| compound | space group | theory | conduction-band density-of-states effective mass [mₑ] | Nc at room temperature [cm⁻³] | energy separation to the next conduction band [eV] | effective mass of a hole (m*h) [mₑ] | density of states effective mass of holes [mₑ] | effective DOS Nv (T = 300 K) [cm⁻³] |
|---|---|---|---|---|---|---|---|---|
| YCu3Te3 | Pnnm | r²SCAN | 0.64 | 1.3e+19 | 0.00 | 0.39 | 0.49 | 8.5e+18 |
| LiAl(SO4)2 | C2/m | r²SCAN | 0.60 | 1.2e+19 | 1.43 | 2.1 | 2.4 | 9.4e+19 |